{"formula": "Ca(N3)2", "sg": "P-1", "xc": "DD-RSH-CAM", "computed E_g [eV]": 7.09}
{"formula": "VTcF6", "sg": "R-3", "xc": "r²SCAN+U", "calculated density [g/cc]": 4.06}